DFT results

* InCoF<sub>4</sub> in P-43m, No. 215, on the lattice of InTiF4: DFT (PBEsol) mean NN distance 1.944 angstrom, average distance from the Co site to its 4 nearest neighbors 1.813 angstrom
* Ti<sub>2</sub>S<sub>3</sub>Te in P3m1, No. 156, on the lattice of Mo2S3Te: rev-vdW-DF2 mean NN distance 2.471 angstrom, average distance from the Ti site to its 6 nearest neighbors 2.514 angstrom
* GeSSe in P3m1, No. 156, on the lattice of SnSSe: PBE+D3(BJ) mean NN distance 2.567 angstrom, average distance from the Ge site to its 6 nearest neighbors 2.578 angstrom
* FeCo<sub>4</sub>Ni<sub>3</sub> in P3m1, No. 156, +5.4% shear strain between [11-20] and [1-100]: DFT (PBEsol) mean NN distance 2.395 angstrom, minimum first-shell distance around Ni 2.395 angstrom, maximum distance from Ni to its first-shell neighbors 2.509 angstrom
* HfTiSi<sub>2</sub> in P2<sub>1</sub>/m, No. 11, +1.12% shear strain between [010] and [100]: DFT (PBE) mean NN distance 2.529 angstrom, minimum first-shell distance around Si 2.412 angstrom, maximum distance from Si to its first-shell neighbors 2.842 angstrom
* Sn4SiGe3 in P3m1, +3% biaxial strain in the (0001) plane, other dimensions held: DFT (PBEsol) mean NN distance 2.666 angstrom, minimum first-shell distance around Sn 2.620 angstrom, maximum distance from Sn to its first-shell neighbors 2.696 angstrom
* SrSnO3 in Imma, +1.5% biaxial strain in the (001) plane, other dimensions held: DFT (PBE) mean NN distance 2.187 angstrom, minimum first-shell distance around Sn 2.097 angstrom, maximum distance from Sn to its first-shell neighbors 2.112 angstrom
* Ba<sub>2</sub>ZrTiO<sub>6</sub> in Fm-3m, No. 225, -3.6% uniaxial strain along [001], other dimensions held: DFT (PBEsol) mean NN distance 2.133 angstrom, minimum first-shell distance around Ti 1.901 angstrom, maximum distance from Ti to its first-shell neighbors 1.983 angstrom
* MnFe3Ni12 in P4/mmm, +1.6% biaxial strain in the (001) plane, other dimensions held: DFT (PBEsol) mean NN distance 2.480 angstrom, minimum first-shell distance around Ni 2.466 angstrom, maximum distance from Ni to its first-shell neighbors 2.519 angstrom
* Cd<sub>2</sub>MgMoO<sub>6</sub> in I4/m, No. 87, on the lattice of Sr2MgMoO6: DFT (PBE) mean NN distance 2.063 angstrom, average distance from the Cd site to its 12 nearest neighbors 2.840 angstrom
* SiO2 in P6222, +1% biaxial strain in the (0001) plane, other dimensions held: DFT (PBEsol) mean NN distance 1.624 angstrom, minimum first-shell distance around O 1.624 angstrom, maximum distance from O to its first-shell neighbors 1.624 angstrom
* NaInSnO<sub>4</sub> in Pmc2<sub>1</sub>, No. 26, on the lattice of CuInSnO4: DFT (r2SCAN) mean NN distance 2.104 angstrom, average distance from the Na site to its 3 nearest neighbors 2.222 angstrom